DFT results

With PBEsol with a finer k-mesh on r²SCAN+rVV10 geometries, we obtain for a w-AlN(0001) parallel-plate capacitor (RuAl(110) plates, shorted, V = 0) (8 cation planes thick, CsCl-type RuAl strained to fit the film, abrupt single-domain model, polarized from bottom to top, with one N vacancy in the outermost layer at the top interface, one per 83 Å², neutral cell) (remark: not checked against measurements; the electrode is strained by up to 6.2%; an electrode reconstructed) a defect formation energy of the vacancy (chemical potential from N₂ at 0 K, no correction applied) of 2.70 eV.